Ba2Sr2TiGeS8 (space group Pm) / HSE06 / theoretical band gap 3.32 eV
neptunium dihydride (space group Fm3̄m), +1.6% biaxial strain in the (001) plane / rVV10 (remark: not the ground state) / volume 12.5 Å³ per atom